First-principles data

Within r²SCANh, Ga₂₅TlSbAs₂₅ (space group P1) is found to have a magnetization M of 0.00 μB/atom.
Within r2SCAN, the (0001) surface of BaTa2MoO6 (space group P-62m) is found to have an ionization energy of 1.64 eV.